First-principles data

Task: estimate the RPBE//rev-vdW-DF2 result for the reaction C2H5* → CH3* + CH2* on Si-terminated MnP-type RhSi(011) (axes b < a < c) (remark: not checked against measurements).
Answer: reaction energy (each species adsorbed separately) 0.40 eV

Q: What does r2SCAN-D4//ωB97X-D3(BJ) (ωB97X-V for some structures) give for the gas-phase reaction MoOF4 + Si(OH)2(OSiH3)2 → MoO(OSi(OH)(OSiH3)2)F3 + HF (second reactant: a molecular model of a geminal silanol; surface modeled: silica) (remark: not checked against measurements)?
A: The activation enthalpy at 298 K (from separated reactants, singlet path) is -1.1 kJ/mol.

Task: estimate the DD-r2SCAN result for an oxygen vacancy defect complexed with silicon incorporated on the yttrium sublattice in C-type Y2O3 (most stable configuration of each charge state) (remark: not checked against measurements).
Answer: relaxation volume (charge +2, Fermi level at the valence band top) -13.1 Å³ and relaxation volume (charge +2, Fermi level at the conduction band bottom) -3.7 Å³

Q: What does transition-state theory with Eckart tunneling on ωB97M-V//ωB97X-D3(BJ) give for the gas-phase protolysis Ir(acac)(cod) + HCl → Ir(cod)Cl + Hacac (Hacac: acetylacetone (enol), acac: acetylacetonate, cod: 1,5-cyclooctadiene) (remark: this method missed its lab check on rates)?
A: The log10 of the reaction probability per collision (100 °C, high-pressure limit) is -8.9, the log10 of the reaction probability per collision (200 °C, high-pressure limit) is -7.9, the log10 of the reaction probability per collision (300 °C, high-pressure limit) is -7.2 and the log10 of the reaction probability per collision (400 °C, high-pressure limit) is -6.7.

Task: estimate the r²SCAN result for polar orthorhombic ZrO2 (space group 29) with cation-site Ca at 3.12% and compensating O vacancies on 1.56% of the O sublattice ((111)-oriented film at 0% biaxial strain, single Zr31CaO63 special quasirandom structure) (remark: not checked against measurements).
Answer: lattice constant a 5.288 Å, lattice constant b 5.078 Å and lattice constant c 5.116 Å

Q: What does r²SCAN give for the [-111] symmetric tilt Σ13(431) boundary of fcc Ir?
A: The shortest Ir-Ir distance is 2.46 Å.

Q: What does RPBE at r2SCAN's lattice give for C on O's site next to interstitial H in bixbyite In2O3 (Ia-3) (charge -1, C1 symmetry, local vibrational mode: the 3rd highest of 4, an asymmetric In-C-In stretch) (remark: its lab check passed, but had no case like this)?
A: The harmonic wavenumber is 692 cm-1.

Task: estimate the r2SCAN ΔSCF on r2SCAN+rVV10 geometries result for a C atom (in C4H4S; bonded to H and C, and to 3 Mo of the surface) of reacted thiophene (rearranged) on Mo(110) (clean surface) (adsorbed at a surface density of 0.89 × 10¹⁴ per cm²) (remark: its lab check passed, but had no case like this; other products may be lower).
Answer: core-level C 1s binding energy (from the Fermi level, calibrated to one measured line) 283.80 eV

Task: estimate the HSE06 on r2SCAN geometries result for a Zn atom (bonded to 4 O; 3.67 Å from the defect) at an O vacancy holding one H (charge +1; as H on metal; the missing O was bonded to 2 In and 2 Zn; nearest metals Zn at 1.7 Å, In at 2.3 Å, Zn at 2.4 Å, In at 2.8 Å and Zn at 4.3 Å) in InGaZnO4 in a low-density amorphous state at 5.24 g/cm³ (remark: such values missed their lab check; a learned potential made the glass; includes a lasting rearrangement of the glass).
Answer: quadrupole coupling C_Q of ⁶⁷Zn 37.9 MHz

Q: What does HSE06-D3(BJ)//r2SCAN+rVV10 with a ωB97M-V cluster correction give for the reaction O-H* + Si2Cl6 → O-SiCl3* + SiHCl3 (first ligand exchange; SiCl3 = trichlorosilyl) on (101)-oriented alpha-cristobalite SiO2 with a silanol number of 4.9 OH/nm2 (all single silanols) (simulation box cross-sectional area: 1.63 nm2) (remark: r2SCAN+rVV10 missed its lab check on barriers; a higher saddle may lie on the way)?
A: The activation barrier (from the adsorbed state) is 1.49 eV, the transition-state energy (relative to the separated reactants) is 0.81 eV, the reverse barrier (from the adsorbed products) is 2.76 eV and the overall barrier (largest rise from any state to a later one, desorption included) is 1.49 eV.

Task: estimate the r²SCAN result for Pt (Fm-3m) (in tension along [110], other stresses relaxed) (remark: a lower, probably false magnetic state was set aside).
Answer: stiffness of the softest long-wavelength acoustic wave (at 2.5% tensile strain) 7.9 GPa

Task: estimate the LC-ωPBE-D3(BJ)/SMD//B3LYP-D4 result for the aqueous cleavage of the Si-O bond of SiF2-O in the ring SiF2O(SiH2O)3 (a cluster model of SiO2) by F⁻ (with 3 extra explicit water molecules and 1 M etchant, via an associative route) (remark: this method missed its lab check).
Answer: Gibbs energy of the reactant complex relative to the separated reactants (25 °C) 27.9 kJ/mol, Gibbs energy of the first intermediate relative to the separated reactants (adduct, 25 °C) -7.7 kJ/mol, Gibbs energy of the second transition state relative to the separated reactants (Si-O forms, 25 °C) 13.6 kJ/mol, Gibbs energy of the second intermediate relative to the separated reactants (adduct, 25 °C) 4.9 kJ/mol, Gibbs energy of the third transition state relative to the separated reactants (3 H transfers, 25 °C) 38.4 kJ/mol and Gibbs energy of the third intermediate relative to the separated reactants (adduct, 25 °C) 25.2 kJ/mol

Task: estimate the RPBE//r2SCAN+rVV10 result for the etch step (*Ge)3GeH + H2O(g) → (*Ge)3Ge(OH) + H2(g) (H2O replacing H) on Ge(111), with one H on each top Ge atom (1.25 nm² cell) (remark: not checked against measurements).
Answer: adsorption energy before reaction (negative if bound) 0.04 eV, reaction energy (from the separated reactants to the separated products) 0.10 eV, reaction energy (from the separated reactants to the adsorbed products, before desorption) 0.11 eV and desorption energy of the gaseous product -0.01 eV

Q: What does PBEsol on r2SCAN+rVV10 geometries give for a substrate-free ZrO2 film 6 cation layers thick, cut parallel to the (100) plane of the antipolar Pbca crystal (10.1 × 5.3 × 5.1 Å cell setting, -1.5% equibiaxial strain, adsorbate-free) (remark: not checked against measurements)?
A: The surface energy (mean of both faces, relative to the equally strained crystal) is 1.81 J/m², the energy relative to the bulk monoclinic (P21/c) phase without strain is 542.1 meV per cation, the energy of the equally strained crystal that it was cut from relative to the bulk monoclinic (P21/c) phase without strain is 53.8 meV per cation and the magnitude of the difference between its faces' vacuum levels is 0.00 eV.

Q: What does HSE06 ΔSCF on r2SCAN+rVV10 geometries give for a Si atom (bonded to 2 H and I, and to N of the surface) of intact adsorbed SiH2I2 on amorphous Si3N4 surface with 4.3 NH2 and 4.3 NH groups per nm² (adsorbed at a surface density of 0.86 × 10¹⁴ per cm²) (remark: not checked against measurements; one small patch, and a learned potential made the glass; the surface is metastable, as it has a lower form; partly dissociated, with a bond stretched by over 18%)?
A: The core-level Si 2p3/2 binding-energy shift (relative to Si bonded to 2 H and 2 I in gaseous SiH2I2) is -2.80 eV.

Q: What does ωB97M-V//ωB97X-D3(BJ) give for the gas-phase dissociative electron attachment e⁻ + BH2(NEt2) → BH(NEt2)⁻ + H (remark: not checked against measurements)?
A: The thermochemical threshold energy at 0 K is 4.58 eV.

Task: estimate the PBEsol result for perovskite-type SrTiO3 in which calcium replaces 4 of the strontium atoms in 8 formula units (one quasi-random cell, (001) film at +2% biaxial strain, space group Pm, pseudocubic axes a ≤ b, single domain at 0 K and fixed strain) (remark: the same calculation in r2SCAN+rVV10 missed its lab check; the perovskite cell's tilts and polarity may come from its cation order; for one orientation of the dopants; the cell is polar, so this may be a frozen ferroelectric's response; omits the quantum motion that keeps real SrTiO3 non-polar).
Answer: permittivity between fields of ±1 MV/cm (normal to the film) 64.1, polarization induced by 1 MV/cm (normal to the film) 5.58 μC/cm² and energy density stored at 1 MV/cm (normal to the film) 2.79 J/cm³

Task: estimate the PBEsol on rescaled r2SCAN geometries result for a free-standing 0.64 nm thick (110) film of IrAl (Pm-3m) (3 atomic layers, with 7.9 H atoms/nm² adsorbed in an ordered layer on the top face, 300 K, current along [1-10]) (remark: not checked against measurements).
Answer: ballistic conductance per width (Fermi level shifted by -0.2 eV) 5.25 G₀/nm, ballistic conductance per width (Fermi level shifted by -0.1 eV) 4.82 G₀/nm, ballistic conductance per width (Fermi level shifted by +0.1 eV) 3.67 G₀/nm and ballistic conductance per width (Fermi level shifted by +0.2 eV) 3.46 G₀/nm

Task: estimate the r²SCAN result for the interstitial-type Frank partial dislocation in C (Fd-3m) (Burgers vector 1/3⟨111⟩, line along ⟨110⟩, fault plane (111), core structure: 5/7 ring, with every atom fourfold, dipole array with cores 13 Å apart) (remark: not checked against measurements).
Answer: core energy (core radius b) 2.867 eV/Å, line energy (core, elastic and stacking fault parts) 3.856 eV/Å, prelogarithmic elastic factor 1.253 eV/Å and excess volume per unit length 1.9 Å³/Å

Q: What does transition-state theory on optB88-vdW//r2SCAN+rVV10 give for aniline adsorbed on clean TiN(100) (10 Pa gas pressure, 1.16 nm² cell) (remark: not checked against measurements)?
A: The log10 of the equilibrium fractional coverage by the intact molecule, ignoring reactions (250 °C) is -1.6.

Task: estimate the r²SCAN result for the O-site N dopant in amorphous InGaZnO (In/Ga/Zn = 2/1/2) (O site originally coordinated by Zn (1.97 Å) and two In (2.04 and 2.09 Å)) (remark: a learned potential made the glass; not checked against measurements, and a related check on crystals missed; a single hole may be bound too weakly; one site in one model; in a larger cell the conduction band may take its electrons).
Answer: transition level below conduction band (0/-1) -0.16 eV and transition level above valence band (0/-1) 1.45 eV

Task: estimate the ωB97X-D3(BJ) result for gaseous SnH3(SiMe3)⁺ (doublet, cation of: trihydrido(trimethylsilyl)tin).
Answer: zero-point energy 3.567 eV

Task: estimate the PBEsol on r2SCAN+rVV10 geometries result for a freestanding (001)-oriented rutile TiO2 (P42/mnm) film 9 cation layers thick (clean slab) (remark: not checked against measurements; these methods wrongly put other TiO2 phases below rutile).
Answer: energy relative to the bulk rutile (P42/mnm) phase 431.3 meV per cation

Q: What does RPBE//rev-vdW-DF2 give for CoI2* → CoI* + I* on Al/Co-terminated CoAl(110)?
A: The activation barrier from the adsorbed reactant is 0.28 eV.

Q: What does HISS give for the O-site Cl dopant in amorphous InGaZnO (In/Ga/Zn = 2/2/1) (O site, d(Ga–O) = 1.82, 1.86 Å and d(Zn–O) = 1.95 Å in the defect-free cell) (remark: a learned potential made the glass; not checked against measurements; one site in one model; includes a lasting rearrangement of the glass)?
A: The transition level below conduction band (+1/-1) is -0.15 eV.

Task: estimate the rev-vdW-DF2 result for the coincidence interface of C54 TiSi2(001) with two sheets of graphene (matched at 1:4 surface cells, rotated by 0.1°, graphene strained by -2.8% and -3.4%, with a the shortest axis and c the longest) (remark: not checked against measurements; an idealized interface; the partner is strained, as a thick film wouldn't be; a lower structure may exist).
Answer: work of cleaving inside the TiSi2, leaving its interfacial layer attached 3.53 J/m²

Q: What does PBE0-D3(BJ)//ωB97X-D3(BJ) give for the gas-phase dissociation SiFCl → SiCl + F (remark: not checked against measurements)?
A: The bond dissociation energy at 0 K is 6.13 eV.

Q: What does B2GP-PLYP-D3(BJ)//ωB97X-D3(BJ) give for gaseous BI (name: boron monoiodide)?
A: The vertical ionization energy is 9.25 eV and the adiabatic ionization energy is 9.04 eV.

Task: estimate the LDA result for Al-doped rutile TiO2 with 2 Al replacing Ti and 1 O vacancy per 16 formula units (lowest arrangement found, (001) film at 0% biaxial strain, space group Fmm2, the ideal rutile cell's axes a ≤ b, single domain at 0 K and fixed strain) (remark: the same calculation in r2SCAN+rVV10 missed its lab check; functionals disagree over twofold along one direction; functionals disagree on whether it's polar; the cell is polar, so this may be a frozen ferroelectric's response; undoped rutile TiO2 comes out much too soft).
Answer: lowest principal static permittivity 60.1, middle principal static permittivity 103 and highest principal static permittivity 435

Q: What does RPBE ΔSCF on r2SCAN+rVV10 geometries give for a C atom (bonded to 2 F and C, and to O of the surface) of intact adsorbed hexafluorobutadiene on Ru(0001), with a quarter layer of O in hcp hollows (2×2) (coverage 0.99 per nm²) (remark: not checked against measurements; at best metastable, as a reacted form is lower; a bond of the surface opens)?
A: The core-level C 1s binding-energy shift (relative to C bonded to 2 F and C in gaseous C4F6, after adding the adsorbate-free surface's work function) is -0.95 eV.

Task: estimate the HSE06 (relaxed in HSE06) result for an O vacancy holding two H in amorphous In-Ga-Zn oxide (In:Ga:Zn = 2:1:1) (remark: a learned potential made the glass; not checked against measurements).
Answer: standard deviation over sites of the reaction energy per H of filling the vacancy from H2 gas (charge 0 when empty and 0 when filled, Fermi level at the conduction band minimum) 0.18 eV and standard deviation over sites of the reaction energy per H of filling the vacancy from H2 gas (charge +2 when empty and 0 when filled, Fermi level at the conduction band minimum) 0.27 eV

Q: What does scalar-relativistic ωB97M-V give for the isolated neutral He–Al diatomic system (lowest electronic state obtained, classical binary collision, repulsive part of the potential only, energy in the centre-of-mass frame) (remark: not checked against measurements)?
A: The momentum-transfer cross section (at 100 eV) is 1.11 Å², the momentum-transfer cross section (at 300 eV) is 0.451 Å², the momentum-transfer cross section (at 1000 eV) is 0.133 Å² and the momentum-transfer cross section (at 3000 eV) is 0.0380 Å².